First-principles data

compound & space group & system & functional & result \\
\hline
fcc iridium & - & Fe$_{\mathrm{Ir}}$ defect, 1 in 27 & PBEsol & N(E) within ~0.4 eV of E$_{F}$ 0.895 states/eV per atom; electron spin polarization in an energy window around E$_{F}$ 4.33 %; net μ$_{spin}$ per cell 1.614 μ_B; maximum local spin moment 2.127 μ_B \\
Ag2Ta2S3Te3 & Amm2 & As substituting for S (3-fold site), 11.1% As & PBE & N(E) within ~0.4 eV of E$_{F}$ 0.232 states/eV per atom \\